Formula & Symmetry & Case & Theory & Minimum C–C separation [Å] \\
\hline
CGa$_2$N$_7$Sc$_6$ & Cm & dopants on mutually distant sites & DFT (r2SCAN) & 5.247 \\